We ran HSE06 on the (11-20) surface of TaWMo4Al2 (space group R-3m) (6.6 Å film) (remark: doubtful: it includes the strain energy of another functional's geometry) and found that its E_surf is 2.54 J/m². We ran r2SCAN on substitutional Ag on the Mg site (Ag_Mg) in tetragonal SrMg4Y3 (space group P4/mmm) (1/16 substitution) and found that its DOS within ~0.4 eV of EF is 0.903 states/eV per atom. When the (010) facet of orthorhombic BeZn2S3 (space group Imm2) (5.5 Å thick) is calculated with r2SCAN, the conduction band minimum below the vacuum level is 3.15 eV. We ran rVV10 on a 2D form of rhombohedral ErHCl (space group R-3m) (number of layers: 1) and found that its enthalpy of formation is -1.59 eV per atom. When substitutional Pt on the Fe site (Pt_Fe) (14-fold site) in tetragonal Fe4Al3B2 (space group P4/mmm) (1/16 substitution) is calculated with HSE12s, the DOS within ~0.4 eV of EF is 0.076 states/eV per atom. When a neutral Ru-on-Ti antisite defect (Ru_Ti) (site 2 of 2) in rhombohedral Ti3WRu4 (space group R-3m) (32-atom host supercell, chemical potentials taken from the elemental phases) is calculated with PET-MAD-S 1.6 (machine-learned potential), the defect formation energy is 2.15 eV. We ran HSE06 on the (100) facet of tetragonal Y2InSn2 (space group P4/mbm) (3.9 Å thick) (remark: doubtful) and found that its DOS within ~0.2 eV of EF is 0.672 states/eV per atom. We ran r2SCAN+D3(BJ)-ATM on LaYO2 (space group R-3m) and found that its mean atomic volume is 20.8 Å³/atom. We ran r2SCAN on orthorhombic Bi2SnO5 (space group Cmc21) (remark: doubtful) and found that its reciprocal of the direction-averaged inverse hole effective mass is 3.867 mₑ. We ran r2SCAN+D3(BJ)-ATM on a neutral O interstitial defect (O_i) in monoclinic Ti2Mo6CN3 (space group C2) (36-atom host supercell, chemical potentials taken from the elemental phases) and found that its defect formation energy is -2.57 eV. When the (101) facet of tetragonal ordered Sn0.2Ge0.8 (space group I41/a) (9.9 Å slab, dangling bonds saturated with H) is calculated with PBEsol, the VBM depth below vacuum is 4.57 eV. When substitutional Cd on the Zn site (Cd_Zn) in tetragonal SrCa2Zn2 (space group P4/mbm) (1/12 substitution) is calculated with AM05, the DOS within ~0.4 eV of EF is 0.790 states/eV per atom. We ran r2SCAN+rVV10 on CdAt2 (space group R-3m) and found that its me* is 0.14 mₑ. When substitutional Cs on the K site (Cs_K) in cubic FrK2As (space group Fm-3m) (1/16 substitution) is calculated with HSE06, the energy of substitution is 0.19 eV. When monoclinic aluminum niobate (space group C2/c) is calculated with HLE16, the calculated energy band gap is 2.63 eV. We ran r2SCAN on the (11-20) facet of trigonal In3AlN3P (space group P3m1) (5.3 Å thick) and found that its conduction band minimum below the vacuum level is 4.40 eV. When substitutional Li on the Pt site (Li_Pt) (site 2 of 2) in Ni3Ti-type TiPt3 (1/24 substitution) is calculated with r2SCAN-L (remark: doubtful: the cell isn't fully relaxed), the DOS within ~0.4 eV of EF is 0.565 states/eV per atom. When a neutral vacant Si site (Va_Si) (next to 4 Si) in tetragonal ordered Sn0.375Si0.625 (space group P-4m2) (32-atom simulation cell, Sn-rich chemical potentials) is calculated with MS0 (remark: doubtful: it includes the strain energy of another functional's geometry), the defect formation energy is 4.29 eV. When substitutional Ca on the Ba site (Ca_Ba) in hexagonal BaLaZn4 (space group P6/mmm) (dopant: Ca, 11.1%) is calculated with PBEsol, the DOS within ~0.4 eV of EF is 0.741 states/eV per atom. We ran HISS+SOC on the (100) facet of orthorhombic mercury selenide (space group Pmmn) (4.3 Å thick) and found that its conduction band minimum below the vacuum level is 3.88 eV. When substitutional Co on the Fe site (Co_Fe) (next to 1 Al and 13 Fe) in tetragonal Fe8Al (space group I4/mmm) (1/24 substitution) is calculated with MACE-MPA-0 (machine-learned potential), the energy of substitution is -0.05 eV. We ran r2SCAN on the (100) facet of monoclinic NiAgZn4 (space group C2/m) (4.3 Å thick) and found that its E_surf is 1.15 J/m². When cubic Ca6HfO8 (space group Fm-3m) is calculated with LDA (remark: doubtful: it includes the strain energy of another functional's geometry), the enthalpy of formation is -3.48 eV per atom. When substitutional Al on the Mg site (Al_Mg) (next to 3 Ir and 5 Rh) in rhombohedral Mg4IrRh3 (space group R-3m) (1/16 substitution) is calculated with MACE-MPA-0 (machine-learned potential), the energy of substitution is -1.80 eV. We ran MS0 on a 2D form of trigonal InGeS3 (space group P-31m) (number of layers: 1) and found that its conduction band minimum below the vacuum level is 4.22 eV. When Sb substituting for Si in Cu2CdSiS4 (space group Pmn21) (1 in 4) is calculated with optB86b-vdW (remark: doubtful: the moment doesn't fit the electron count, so bands are partly filled on this k-mesh), the total spin magnetic moment of the cell is 0.844 μ_B and the largest on-site spin moment is 0.117 μ_B. We ran HSEsol on orthorhombic V11Pt (space group Immm) and found that its calculated energy band gap is 0.00 eV. When the (010) facet of orthorhombic Ca2YAu3 (space group Cmmm) (15.2 Å thick) is calculated with PET-OMAD-S (machine-learned potential), the E_surf is 0.59 J/m². We ran PET-OMAD-S (machine-learned potential) on tetragonal ordered Sn0.75Ge0.25Te0.375Se0.625 (space group I4/mmm) (remark: doubtful: the cell and its end members may not have kept one structure) and found that its excess enthalpy over a mechanical mixture of P4/mmm Sn3GeTe4 and P4/mmm Sn3GeSe4 is 13.79 meV atom⁻¹. When substitutional Mn on the Sc site (Mn_Sc) in monoclinic Sc2V2O7 (space group C2/m) (1/6 substitution) is calculated with LDA, the total spin magnetic moment of the cell is 10 μ_B and the largest on-site spin moment is 4.504 μ_B. When a neutral In-on-Au antisite defect (In_Au) in tetragonal TiAuIn2 (space group P4/mmm) (supercell of 32 atoms) is calculated with r2SCAN+SOC, the DOS within ~0.4 eV of EF is 0.475 states/eV per atom. When Fe2S3 (space group R-3c) is calculated with PBEsol+SOC, the calculated energy band gap is 0.00 eV.